Simulation summary

At the HSE06 level, ZnMgCdS₃ [Cc] (remark: doubtful: it includes the strain energy of another functional's geometry) shows an excess enthalpy over a mechanical mixture of Cc CdZn₂S₃ and Cc CdMg₂S₃ of 2.386 meV per atom.